inverse trirutile V2WO6 was studied in HSE06 (on a learned potential's structures, which DFT didn't relax again where its forces were small, with any size correction from that potential's own relaxations, and in HSE06's lattice), where its HSE06-calculated migration energy Em of Cu_i along the easiest route equals 0.561 eV. La2Co [C2/m] was studied in DFT-r2SCAN, where its volume per atom equals 29 Å^3/atom.